{"compound": "Be2 Mg1 Mo1 O6", "space_group": "R-3, rhombohedral", "method": "r2SCAN+rVV10", "ρ_calc [g/cm3]": 4.16, "atomization energy per atom [eV per atom]": 5.81}
{"compound": "Be1 H2 O2", "space_group": "Aea2, orthorhombic", "measured": "Be1 H2 O2 (P212121): density 1.924 g/cm³, cohesive energy 517.98 kcal/mol (single crystal, atomization enthalpy at 298.15 K)", "method": "r2SCAN+rVV10", "ρ_calc [g/cm3]": 2.18, "ΔE vs. competing phases [meV per atom]": 30, "atomization energy per atom [eV per atom]": 4.68}